The (110) facet of B2 ScIr (Pm-3m, cubic) (6.8 Å film) was studied in r2SCAN, where its surface energy equals 2.0 J m⁻².
Within r²SCAN+SOC, the (010) facet of monoclinic Sc3PTe (P21/m, monoclinic) (5.8 Å film) is found to have a DOS within ~0.2 eV of E_F of 0.995 states/eV per atom.
monoclinic Hf-Ti-Rh-In compound HfTi2Rh4In (C2/m, monoclinic) was studied in HISS (remark: doubtful: it includes the strain energy of another functional's geometry), where its Hf3Rh4In–Ti3Rh4In mixing energy (R-3m endmembers as reference) equals 25.3 meV per atom.
A two-dimensional crystal of WReSe2S2 was studied in r2SCAN (remark: doubtful), where its E_vac − E_F equals 4.3 eV.